With transition-state theory on RPBE with r2SCAN+rVV10's prefactor, we obtain for a single Cu adatom on Cu(111) with Pt in a quarter of its top layer (remark: not checked against measurements; the added element's arrangement is assumed; only a scale, as the barrier is under 3 kT) a surface-diffusion hop rate per path, lowest-barrier direction, 400 °C of 1.7e+11 s⁻¹.

With transition-state theory on RPBE with r2SCAN+rVV10's prefactor, we obtain for the Ru monomer on Mo(110) with a quarter of the first-layer atoms replaced by Al (remark: not checked against measurements; the added element's arrangement is assumed) a surface-diffusion hop rate per path, lowest-barrier direction, 25 °C of 0.0018 s⁻¹, a surface-diffusion hop rate per path, lowest-barrier direction, 100 °C of 1.8 s⁻¹, a surface-diffusion hop rate per path, lowest-barrier direction, 250 °C of 4900 s⁻¹ and a surface-diffusion hop rate per path, lowest-barrier direction, 400 °C of 390000 s⁻¹.

With transition-state theory on PBEsol with r2SCAN+rVV10's prefactor, we obtain for a single Cu adatom on Ta(110) with Sb in a quarter of its top layer (remark: not checked against measurements; probably depends on the cell's size; the added element's arrangement is assumed) a surface-diffusion hop rate per path, lowest-barrier direction, 25 °C of 12 s⁻¹, a surface-diffusion hop rate per path, lowest-barrier direction, 100 °C of 2200 s⁻¹, a surface-diffusion hop rate per path, lowest-barrier direction, 250 °C of 820000 s⁻¹ and a surface-diffusion hop rate per path, lowest-barrier direction, 400 °C of 2.2e+07 s⁻¹.

Calculations on an individual Co atom on the (111) surface of Ir with transition-state theory on PBEsol (remark: the same calculation in r2SCAN+rVV10 missed its lab check on barriers; the prefactor is assumed, and may be tenfold off) yield a surface-diffusion hop rate per path, lowest-barrier direction, 25 °C of 7.5e+07 s⁻¹, a surface-diffusion hop rate per path, lowest-barrier direction, 100 °C of 9.1e+08 s⁻¹, a surface-diffusion hop rate per path, lowest-barrier direction, 250 °C of 1.7e+10 s⁻¹ and a surface-diffusion hop rate per path, lowest-barrier direction, 400 °C of 9.3e+10 s⁻¹.

Calculations on a single Mo adatom on W(110) with Pt in a quarter of its top layer with transition-state theory on PBEsol with r2SCAN+rVV10's prefactor (remark: not checked against measurements; the added element's arrangement is assumed) yield a surface-diffusion hop rate per path, lowest-barrier direction, 25 °C of 3.3e-09 s⁻¹, a surface-diffusion hop rate per path, lowest-barrier direction, 100 °C of 5.3e-05 s⁻¹, a surface-diffusion hop rate per path, lowest-barrier direction, 250 °C of 3.4 s⁻¹ and a surface-diffusion hop rate per path, lowest-barrier direction, 400 °C of 1500 s⁻¹.

Calculations on a lone Cu adatom on two epitaxial Ru monolayers strained to the in-plane lattice of the underlying Rh(111) with transition-state theory on PBEsol (remark: not checked against measurements; the added element's arrangement is assumed; only a scale, as the barrier is under 3 kT) yield a surface-diffusion hop rate per path, lowest-barrier direction, 250 °C of 1.5e+11 s⁻¹ and a surface-diffusion hop rate per path, lowest-barrier direction, 400 °C of 2.7e+11 s⁻¹.

Calculations on a single Ru adatom on Co(0001) with transition-state theory on RPBE (remark: the same calculation in r2SCAN+rVV10 missed its lab check on barriers) yield a surface-diffusion hop rate per path, lowest-barrier direction, 25 °C of 2.1e+10 s⁻¹ and a surface-diffusion hop rate per path, lowest-barrier direction, 100 °C of 5.2e+10 s⁻¹.

Calculations on a single Ru adatom on Ru(0001), with a full layer of H in fcc hollows with transition-state theory on r2SCAN+rVV10 (remark: this method missed its lab check on barriers; the adatom is metastable, as it's lower once it enters or rearranges the surface; it has partly or wholly broken a bond of the surface; functionals disagree on its spin) yield a surface-diffusion hop rate per path, lowest-barrier direction, 25 °C of 1.6e+06 s⁻¹, a surface-diffusion hop rate per path, lowest-barrier direction, 100 °C of 2.6e+07 s⁻¹, a surface-diffusion hop rate per path, lowest-barrier direction, 250 °C of 6.5e+08 s⁻¹ and a surface-diffusion hop rate per path, lowest-barrier direction, 400 °C of 3.8e+09 s⁻¹.